an intermediate of the gas-phase protolysis PtHF5 + H2 → PtH2F4 + HF (triplet, whose only reacting bonds are the old Pt-F and the new H-F) was studied in ωB97X-D3(BJ) (remark: a species has a lower, rearranged form), where its entropy at 298 K and 1 bar relative to the separated reactants equals -51.8 J/(mol K). the reactant complex of the gas-phase oxidative addition Ru(cymene) + Si2H6 → Ru(cymene)(SiH3)2 (triplet; cymene: p-cymene) was studied in ωB97X-D3(BJ) (ωB97X-V for some structures), where its entropy at 298 K and 1 bar relative to the separated reactants equals -139.7 J/(mol K). the product complex of the gas-phase protolysis Ni(CH2CHCH2)Cp + PH3 → Ni(PH2)Cp + CH3CHCH2 (total electron spin 0) was studied in ωB97X-D3(BJ), where its entropy at 298 K and 1 bar relative to the separated reactants equals -145.9 J/(mol K) and its total Hirshfeld charge on the first reactant's atoms equals 0.09 e. the product complex formed when RhCl3 exchanges ligands with Al(N(CH3)2)3 in the gas phase, giving Rh(N(CH3)2)Cl2 and Al(N(CH3)2)2Cl (2S+1 = 1) was studied in ωB97X-D3(BJ) (remark: a ground state's spin is unsure), where its entropy at 298 K and 1 bar relative to the separated reactants equals -197.0 J/(mol K). Within ωB97X-D3(BJ), the reactant complex (RC) of the protolysis MoO<sub>2</sub>Br<sub>2</sub>(g) + CH<sub>3</sub>CH<sub>2</sub>OH(g) → MoO<sub>2</sub>(CH<sub>3</sub>CH<sub>2</sub>O)Br(g) + HBr(g) (total electron spin 0) is found to have an entropy at 298 K and 1 bar relative to the separated reactants of -160.7 J/(mol K) and a total Hirshfeld charge on the first reactant's atoms of -0.15 e. Within ωB97X-D3(BJ), the reactant complex of the gas-phase ligand exchange Pt(CH3)3Cp + AlCl3 → Pt(CH3)2CpCl + Al(CH3)Cl2 (total electron spin 0) is found to have an entropy at 298 K and 1 bar relative to the separated reactants of -196.7 J/(mol K), a Pt-Cl distance (additional bond between the two reactants) of 2.60 Å, a Pt-Cl Mayer bond order (additional bond between the two reactants) of 0.26, a C-Al distance (additional bond between the two reactants) of 2.00 Å, a C-Al Mayer bond order (additional bond between the two reactants) of 0.79 and a total Hirshfeld charge on the first reactant's atoms of 0.17 e. the encounter complex of SnCl4 and (CH3)2NNH2 in the gas-phase protolysis yielding Sn(CH3N(CH3)NH)Cl3 and HCl (2S+1 = 1) was studied in ωB97X-D3(BJ), where its entropy at 298 K and 1 bar relative to the separated reactants equals -180.1 J/(mol K) and its total Hirshfeld charge on the first reactant's atoms equals -0.24 e. Within ωB97X-D3(BJ), the reactant complex of the gas-phase protolysis MnCp2 + CH3C(O)OH → Mn(CH3C(O)O)Cp + CpH (sextet) (remark: a ground state's spin is unsure) is found to have an entropy at 298 K and 1 bar relative to the separated reactants of -150.1 J/(mol K). Within ωB97X-D3(BJ), the product complex of the gas-phase silylation TaCp(CO)4 + SiH4 → Ta(SiH3)(CO)4 + CpH (total electron spin 0) is found to have an entropy at 298 K and 1 bar relative to the separated reactants of -144.9 J/(mol K) and a total Hirshfeld charge on the first reactant's atoms of 0.11 e. Within ωB97X-D3(BJ), the reactant complex of the gas-phase oxidative addition Ir(Me-amd)(CO)2 + HI → IrH(Me-amd)I(CO)2 (singlet; Me-amd: N,N'-dimethylacetamidinate) is found to have an entropy at 298 K and 1 bar relative to the separated reactants of -152.0 J/(mol K) and a total Hirshfeld charge on the first reactant's atoms of 0.19 e. Within ωB97X-D3(BJ), the reactant complex of the gas-phase reaction Hf(CH3O)(MeCp)2(CH3) + HOSiH2OSiH2OH → Hf(OSiH2OSiH2OH)(MeCp)2(CH3) + CH3OH (singlet; path: proton relay through the neighboring OH; second reactant: a molecular model of a pair of neighbouring silanols; surface modeled: silica) is found to have an entropy at 298 K and 1 bar relative to the separated reactants of -215.6 J/(mol K) and a total Hirshfeld charge on the first reactant's atoms of 0.18 e. Within ωB97X-D3(BJ), the product complex of the gas-phase ligand exchange Ir(Me-amd)(CO)2 + Al(CH3)3 → Ir(CH3)(CO)2 + Al(Me-amd)(CH3)2 (singlet; Me-amd: N,N'-dimethylacetamidinate) is found to have an entropy at 298 K and 1 bar relative to the separated reactants of -203.9 J/(mol K), a Ir-Al distance (additional bond between the two reactants) of 2.48 Å, a Ir-Al Mayer bond order (additional bond between the two reactants) of 0.62 and a total Hirshfeld charge on the first reactant's atoms of 0.22 e. Within ωB97X-D3(BJ), the reactant complex of the gas-phase ligand exchange ScCp2Cl + AlH3 → ScHCpCl + AlH2Cp (total electron spin 0) is found to have an entropy at 298 K and 1 bar relative to the separated reactants of -166.2 J/(mol K), a Sc-Al distance (additional bond between the two reactants) of 3.02 Å, a Sc-Al Mayer bond order (additional bond between the two reactants) of 0.22, a Cl-Al distance (additional bond between the two reactants) of 2.27 Å, a Cl-Al Mayer bond order (additional bond between the two reactants) of 0.66 and a total Hirshfeld charge on the first reactant's atoms of 0.16 e. Within ωB97X-D3(BJ), the reactant complex of the gas-phase protolysis ReCl5 + H2O2 → Re(OOH)Cl4 + HCl (triplet) is found to have an entropy at 298 K and 1 bar relative to the separated reactants of -156.5 J/(mol K), a total Hirshfeld charge on the first reactant's atoms of -0.15 e and a net spin population on the first reactant's atoms of 1.99. an intermediate in the gas-phase ligand-exchange reaction Ni(C<sub>2</sub>H<sub>5</sub>)Cl + Zn(C<sub>2</sub>H<sub>5</sub>)<sub>2</sub> → Ni(C<sub>2</sub>H<sub>5</sub>)<sub>2</sub> + Zn(C<sub>2</sub>H<sub>5</sub>)Cl (spin singlet, original and newly formed bonds coexisting) was studied in ωB97X-D3(BJ), where its entropy at 298 K and 1 bar relative to the separated reactants equals -187.3 J/(mol K), its Ni-Zn distance (additional bond between the two reactants) equals 2.40 Å, its Ni-Zn Mayer bond order (additional bond between the two reactants) equals 0.23 and its total Hirshfeld charge on the first reactant's atoms equals -0.15 e. Within ωB97X-D3(BJ), the reactant-side complex on the gas-phase abstraction pathway from W(CH<sub>3</sub>)<sub>6</sub> + Cl to W(CH<sub>2</sub>)(CH<sub>3</sub>)<sub>5</sub> + HCl (doublet state) is found to have an entropy at 298 K and 1 bar relative to the separated reactants of -112.9 J/(mol K), a W-Cl distance (additional bond between the two reactants) of 3.76 Å, a W-Cl Mayer bond order (additional bond between the two reactants) of 0.13, a C-Cl distance (additional bond between the two reactants) of 2.86 Å, a C-Cl Mayer bond order (additional bond between the two reactants) of 0.13 and a total Hirshfeld charge on the first reactant's atoms of 0.19 e.